First-principles data

Formula	Symmetry	Case	Theory	Calculated energy band gap [eV]
Sb2ClBr5	Amm2	on the lattice of Ru2ClBr5	GGA-PBEsol	0.5